formula  space group  method  remark  result
cubic AgCu₂Sn  Fm3̄m  DFT-LDA  -  atomic volume 14.9 Å³ per atom
TaNbW5Mo  R3m  r2SCAN meta-GGA  doubtful  DOS near E_F (about ±0.2 eV) 0.359 states/eV per atom